reduced-density amorphous InGaZnO$_{4}$ (ρ = 4.75 g cm⁻³), Ga atom (bonded to 4 O; 3.12 Å from the defect) at an O vacancy (charge 0; the missing O was bonded to 1 In and 2 Zn; nearest metals In at 2.0 Å, Zn at 2.2 Å, Zn at 2.6 Å, Ga at 3.1 Å and Ga at 3.3 Å) | DFT (r2SCAN) (remark: such values missed their lab check; a learned potential made the glass; includes a lasting rearrangement of the glass) | NQCC C_Q for Ga-71 20.4 MHz | η$_{Q}$ 0.34
germanium (space group P6$_{3}$/mmc), slip by 1/3[2-1-10] on (0001), on the shuffle plane | PBEsol on r2SCAN geometries (remark: not checked against measurements) | unstable stacking fault energy γ$_{usf}$ with relaxation only normal to the slip plane 1187 mJ/m²
Cu(dmap)2 adsorbed on Al-terminated θ-CuAl2(001) precovered with 1.6 dmap per nm², 1.83 nm² cell, dmap: 1-dimethylamino-2-propoxide | r2SCAN+rVV10//rev-vdW-DF2 (remark: the same calculation in rev-vdW-DF2 missed its lab check on clean surfaces; the layer rearranges into a higher form than its reference, and a lower one may exist) | adsorption energy E$_{ads}$ (negative = bound) -3.18 eV | adsorption energy relative to that on the clean surface (positive = destabilized) 1.44 eV
RuCp2 adsorbed on Si(100)-(2×1), with one OH and one H on each dimer, and every OH on the same side of the row, molecular adsorption, coverage 0.85 nm⁻² | RPBE-D3//r2SCAN+rVV10 (remark: not checked against measurements) | adsorption energy (negative if bound) -0.79 eV
freestanding HfO$_{2}$ membrane with (011) faces and 8 cation layers, derived from the polar oIII polymorph (Pca2_1), polar c axis, 3 O replaced with F (2 F per O) on each face of a 37 Å² surface cell | r2SCAN+rVV10 (remark: not checked against measurements) | polar displacement at the film centre normalised to bulk, projected on the bulk polarisation direction 54 % | magnitude of the in-plane cation off-centering relative to the anions at the slab center 0.158 Å | out-of-plane cation displacement relative to the anions at the slab centre (towards the positive face) 0.060 Å
uncovered (0001) face of ruthenium, C atom (in C8H20N2Si; bonded to N and 3 C; C-N 1.48 Å, C-C 1.53 Å) of reacted SiH2(NHtBu)2 (split into C8H21N2Si (on Ru) and H (on Ru)), θ = 0.63 nm⁻² | r2SCAN on r2SCAN+rVV10 geometries (remark: other products may be lower) | net Bader charge of the carbon atom in the ground state 0.43 e
clean (110) facet of W, dicarbonyl(methylcyclopentadienyl)(nitrosyl)molybdenum adsorbed on a full inhibitor layer of (dimethylamino)trimethylsilane (bound by SiMe3(NMe2) → SiC5H14N* + ½ H2; 2.0 per nm²), less one molecule per cell,, supercell area 1.48 nm², p$_{gas}$ = 10 Pa | transition-state theory on optB88-vdW//r2SCAN+rVV10 (remark: not checked against measurements; with estimated vibrations) | log10 of the fractional coverage of physisorbed or chemisorbed intact molecules in equilibrium with the gas at 250 °C, not counting reactions 0.0
an O vacancy in amorphous In-Zn oxide (In:Zn = 1:1), mean over sites, Fermi level at the conduction band minimum, against ½O2 | DFT (r2SCAN) (remark: a learned potential made the glass; not checked against measurements) | formation energy in charge state +2 2.42 eV
β-Si$_{3}$N$_{4}$(0001) with 6.0 × 10¹⁴ NH$_{2}$/cm² and 6.0 × 10¹⁴ NH/cm², etch step (*N)2(*NH)SiH + HF(g) + H2O(g) → (*N)2SiHF···*NH2 + H2O(g) (HF adding across the Si-N back bond (to *NH), with H2O as the proton's relay), in-plane cell area of 1.50 nm² | transition-state theory on HSE06-D3(BJ)//r2SCAN+rVV10 with a ωB97M-V cluster correction (remark: r2SCAN+rVV10 missed its lab check on barriers; the products lie above the transition state) | decadic logarithm of the barrier-crossing rate constant in s⁻¹ from the adsorbed state at 25 °C -3.0 | decadic logarithm of the barrier-crossing rate constant in s⁻¹ from the adsorbed state at 250 °C 3.4 | decadic logarithm of the barrier-crossing rate constant in s⁻¹ from the adsorbed state at 600 °C 6.8
NH$_{3}$ on 1 ML H-capped 4H-SiC(0001) (one H atop each top Si), molecular adsorption, coverage 1.02 nm⁻² | rev-vdW-DF2//r2SCAN+rVV10 (remark: not checked against measurements) | adsorption energy (negative if bound) -0.10 eV
wurtzite AlN with Zn on 25% of the cation sites and Si on 25% of the cation sites, stress-free, one quasi-random Al24Zn12Si12N48 cell | hybrid DFT (HSE06) (remark: this method missed its lab check) | calculated band-gap energy (counting any defect levels) 3.6 eV
a free-standing (101) film of 8 cation layers cut from polar orthorhombic (Pca21) Hf0.5Zr0.5O2, polar axis c, Hf and Zr in alternate planes, at +3% biaxial strain, with 1 × (OH⁻ added on the positive face and H⁺ added on the negative face) per 39 Å² cell | r2SCAN+rVV10 (remark: not checked against measurements; includes the effect of the field from its faces' net charge) | surface excess stress per side of the slab, parallel to the 5.19 Å cell axis (negative if compressive) -1.96 N/m | half the slab's total excess 2D stress perpendicular to the 5.19 Å lattice vector (tensile positive) 2.87 N/m | absolute excess shear stress per surface along the 5.19 Å lattice vector 0.58 N/m
gas-phase PFCl$_{2}$ fragmenting into PCl$_{2}$ and atomic fluorine | ωB97M-V//ωB97X-D3(BJ) (remark: not checked against measurements) | bond dissociation energy at 0 K 5.06 eV
cyclo[C(CH$_{2}$CH$_{3}$)(SiCl$_{3}$)CHCHCHCH] on the Si termination of IrSi(011) (axis setting b < a < c) | r2SCAN+rVV10//rev-vdW-DF2 (remark: the same calculation in rev-vdW-DF2 missed its lab check on binding energies) | Gibbs adsorption energy within the harmonic approximation at 200 °C and 10 Pa -0.66 eV | Gibbs adsorption energy within the harmonic approximation at 300 °C and 10 Pa -0.33 eV | Gibbs adsorption energy within the harmonic approximation at 400 °C and 10 Pa -0.01 eV
Ce-doped orthorhombic Pbcn HfO$_{2}$ with 6.25% of cation sites doped, ε$_{xx}$ = ε$_{yy}$ = 0% referred to the polar phase's (001) plane, this phase's own lowest-energy orientation, one SQS realization, Hf$_{30}$Ce$_{2}$O$_{64}$ | DFT (r2SCAN) (remark: not checked against measurements) | min(a$_{pc}$, b$_{pc}$, c$_{pc}$) 5.058 Å | intermediate pseudocubic lattice constant 5.268 Å | longest edge of the pseudocubic cell 5.642 Å
gas-phase reaction LaCp2(NCO) → LaCp2 + NCO | a collision-limit estimate on r2SCAN-D4//PBE0-D3(BJ) (remark: not checked against measurements) | log10 k$_{∞}$ (s⁻¹), upper bound, 200 °C -37.5 | log10 k$_{∞}$ (s⁻¹), upper bound, 300 °C -27.9 | log10 k$_{∞}$ (s⁻¹), upper bound, 400 °C -21.2
glassy In$_{2}$O$_{3}$, In atom (bonded to 5 O; 3.60 Å from the defect) at interstitial H (charge -1; as a hydroxyl; nearest metals In at 2.7 Å, In at 2.8 Å, In at 2.9 Å, In at 3.0 Å and In at 3.1 Å) | DFT (r2SCAN) (remark: not checked against measurements; a learned potential made the glass; it may ionize in a larger cell; metals trap two of the electrons, and in HSE06 such forms are almost never as stable as charge +1; without the cell's charged background, about 0.2 eV higher per unit of positive charge; with the core hole its sign may differ) | initial-state In 1s core-level binding energy shift relative to the In average in the defect-free film -0.02 eV | initial-state In 1s core-level binding energy shift relative to the same atom in the defect-free structure -0.01 eV
gallium arsenide (space group F$\bar{4}$3m), Be on Ga's site at the antiphase boundary on (110), boundary with a lateral offset from the ideal structure, -1 charge state, energy at its bulk site set to zero | PBEsol on rescaled r2SCAN geometries (VASP) (remark: not checked against measurements) | E$_{seg}$ (0.9 Å from the fault midplane, coordinated by 1 Ga + 3 As) 0.236 eV | site energy ΔE for 4-fold As coordination, 3.0 Å from the central plane of the planar defect 0.014 eV | site energy ΔE for 4-fold As coordination, 5.0 Å from the central plane of the planar defect -0.007 eV
CF$_{2}$ on 2×1-reconstructed Si$_{0.5}$Ge$_{0.5}$(100) with both atoms of each dimer capped by one H, molecular adsorption, coverage 0.82 nm⁻² | RPA+rSE@PBEsol//r2SCAN+rVV10 (remark: not checked against measurements; probably bound too strongly, as single excitations are large; one random arrangement of the alloy; at best metastable, as a reacted form is lower in r2SCAN+rVV10) | adsorption energy (negative if bound) -0.18 eV
polar orthorhombic (Pca21) Hf0.5Zr0.5O2 with Ga on 12.5% of the cation sites and Ta on 12.5% of the cation sites, stress-free, one quasi-random Hf12Zr12Ga4Ta4O64 cell | hybrid DFT (HSE06) (remark: not checked against measurements; the polar phase is strongly distorted) | lattice parameter a 5.352 Å | lattice constant b 4.987 Å | lattice parameter c 5.047 Å
bare Mo(110), reaction [C8H17S]* + Mo(CO)6 → [C8H17S]Mo(CO)5* + CO at a full inhibitor layer of 1-octanethiol (bound by OctSH → C8H17S* + ½ H2; 5.9 per nm²), less one molecule per cell,, 1.54 nm² cell, gas at 10 Pa | transition-state theory on rev-vdW-DF2//r2SCAN+rVV10 (remark: not checked against measurements; a structure isn't fully relaxed; from a constrained structure, not a true saddle; the final products' energy is unknown; the reference layer relaxed to a lower form; with estimated vibrations) | log10 of the net rate per site in s⁻¹ at 150 °C, ignoring competing reactions -37.6 | log10 of the net rate per site in s⁻¹ at 250 °C, ignoring competing reactions -31.1 | log10 of the net rate per site in s⁻¹ at 350 °C, ignoring competing reactions -26.7
monoclinic (P21/c) Hf0.5Zr0.5O2 with Al on 6.25% of the cation sites and compensating vacancies on 1.56% of the O sites, clamped to the polar phase's (001) plane at -2% biaxial strain, in its own lowest orientation, one quasi-random Hf15Zr15Al2O63 cell | DFT (LDA) (remark: not checked against measurements) | orientationally averaged static dielectric constant, clamped cell 18.0 | static permittivity normal to the film at fixed strain, with its long axis along the film's normal and its twofold axis in the film's plane 15.6 | average ion-clamped dielectric constant ε$_{∞}$ 5.07 | smallest principal static relative permittivity, strain-clamped 14.9 | second-largest principal static permittivity at constant strain 18.8 | ε$_{max}$^S (static, largest principal value) 20.4
OH-terminated amorphous Al$_{2}$O$_{3}$ (7.2 OH nm⁻²), reaction O-H* + MoO2Cl2 → O-MoO2Cl* + HCl at a full inhibitor layer of CF3C2H4SH (bound by CF3C2H4SH + OH* → C3H4SF3* + H2O; 2.7 per nm²), less one molecule per cell,, supercell area of 1.11 nm² | HSE06-D3(BJ)//r2SCAN+rVV10 (remark: not checked against measurements; from a constrained structure, not a true saddle; one patch of a glass that a learned potential made; the slab has a lower form) | transition-state level, with the zero of energy at the separated reactants -0.12 eV | activation barrier relative to the adsorbed state 1.44 eV
amorphous SiO2 with 4.1 OH per nm², reaction [C2H5O]* + MoCl5 → Cl* + [C2H5O]MoCl4 at a full inhibitor layer of ethanol (bound by EtOH + OH* → C2H5O* + H2O; 3.4 per nm²), less one molecule per cell,, 1.45 nm² cell, gas at 10 Pa | transition-state theory on optB88-vdW//r2SCAN+rVV10 (remark: not checked against measurements; one patch of a glass that a learned potential made; the slab has a lower form; with estimated vibrations) | log10 of the net rate per site in s⁻¹ at 250 °C, ignoring competing reactions -3.6 | log10 of the net rate per site in s⁻¹ at 400 °C, ignoring competing reactions -2.9 | log10 of the net rate per site in s⁻¹ at 550 °C, ignoring competing reactions -2.5
OH-terminated amorphous TiO$_{2}$ (4.1 OH nm⁻²), reaction O-H* + Ru(tmm)(CO)3 → O-Ru(CO)3(tmm·H)* (Ru(tmm)(CO)3 = tricarbonyl(trimethylenemethane)ruthenium) at a full inhibitor layer of trimethoxy(propyl)silane (bound by Si(nPr)(OMe)3 + H* → SiC5H13O2* + CH4O; 2.0 per nm²), less one molecule per cell,, supercell area 1.46 nm², p$_{gas}$ = 10 Pa | transition-state theory on rev-vdW-DF2//r2SCAN+rVV10 (remark: not checked against measurements; one patch of a glass that a learned potential made; the product can fall back, so it assumes a further step that takes 1 s; with estimated vibrations) | log10 of the net rate per site in s⁻¹ at 150 °C, ignoring competing reactions -8.5 | log10 of the net rate per site in s⁻¹ at 250 °C, ignoring competing reactions -9.3 | log10 of the net rate per site in s⁻¹ at 350 °C, ignoring competing reactions -10.0
sinoite (disilicon dinitride oxide), Cu substitutional on Si ($\mathrm{Cu_{Si}}$), charge -1, spin 1, about C1 symmetry, nucleus: N with 2 Si at 1.69 Å and 1 Cu at 1.89 Å, 1.89 Å from the atom with the most spin | r2SCAN on HSE06 geometries | e²Qq/h (¹⁴N) -1.83 MHz | net spin within the atom's Voronoi cell 0.313 electrons
dinickel silicide (space group Pnma), Cu substitutional on Ni ($\mathrm{Cu_{Ni}}$), Ni (4c), 1NN: Si, 2.29 Å | DFT (r2SCAN) (remark: not checked against measurements) | formation energy relative to the most stable Cu site in the extreme Ni-rich limit, where a native defect has zero formation energy 1.15 eV | formation energy relative to the most stable Cu site in the extreme Si-rich limit, where a native defect has zero formation energy 0.14 eV | formation energy relative to the most stable Cu site, at the midpoint of the chemical potential range 0.14 eV
titanium disilicide (space group Fddd), Pt on Ti's site at the stacking fault on (001), 1/4[110] shift, indexed in the cell with c > a > b | DFT (r2SCAN) (remark: not checked against measurements) | segregation energy at the site closest to the fault plane (negative = bound) -0.275 eV
bare Cu(111) against SiOCH (modelled by methylated amorphous SiO$_{2}$ with 2.8 Si-CH$_{3}$ and 1.4 OH per nm²), initial uptake of bis(ethylcyclopentadienyl)ruthenium after the inhibitor 1-hexyne (100 Pa; a full layer wherever it stays), at 10 Pa precursor | transition-state theory on rev-vdW-DF2//r2SCAN+rVV10 (no better than guessing on published processes) (remark: this method missed its lab check on sticking probabilities; first steps on ideal surfaces, not a film's selectivity; one patch of a glass that a learned potential made; the limits are for a further step that takes 1 s or no time; the slab may have a lower form; this approach missed its lab check on selectivity; uptake on Cu(111) is rough; uptake on SiOCH may be too high) | lower limit of the common logarithm of the Cu(111)-to-SiOCH uptake-rate ratio at 150 °C 12.1 | upper limit of the log10 uptake-rate ratio Cu(111)/SiOCH at 150 °C 17.2
CH3NCH2 adsorbed on Ni/Si-terminated NiSi(111) | r2SCAN+rVV10//rev-vdW-DF2 (remark: the same calculation in rev-vdW-DF2 missed its lab check) | adsorption energy E$_{ads}$ (negative = bound) -2.75 eV | energy of formation from CH$_{4}$(g), NH$_{3}$(g) and H$_{2}$(g) 0.74 eV
Cu$_{2}$O(100) with 5.6 bridging OH/nm² (model of native copper oxide), reaction O-H* + Hf(OiPr)4 → O-Hf(OiPr)3* + iPrOH (Hf(OiPr)4 = tetraisopropoxohafnium), supercell area of 1.43 nm² | r2SCAN+rVV10 | final-state (FS) bond length of the new Hf–O bond 1.95 Å
H_i point defect near the interface of a-HfO$_{2}$ on a-SiO$_{2}$, depth of 4.0 Å in amorphous HfO$_{2}$ from interface 2, 1 O neighbor(s) in charge state +1, 3 Hf neighbor(s) in charge state -1, E$_{F}$ = E$_{VBM}$ of a-HfO$_{2}$, referenced to molecular H$_{2}$ | hybrid DFT (HSE06) (remark: one site in one model; its depth differs with its charge; not checked against measurements) | defect formation energy in charge state -1 4.71 eV